crystal & space group & case & theory & remark & result \\
\hline
Pd$_{6}$GeSi$_{2}$ & P$\bar{6}$ & -1.5% biaxial strain in the (0001) plane & PBEsol & - & volume per atom 14 Å^3/atom \\
GePb4C5 & R3m & - & PET-MAD-S 1.6 (machine-learned potential) & doubtful: it includes the strain energy of another functional's geometry & E$_{form}$ 1.4 eV per atom \\